When gaseous La(NCO)3 (name: tris(isocyanato)lanthanum) is calculated with ωB97X-D3(BJ), the lanthanum–nitrogen distance (centre to ligand) is 2.310 Å, the smallest N–La–N bond angle is 117 deg and the ∠(N–La–N)_max is 118 deg.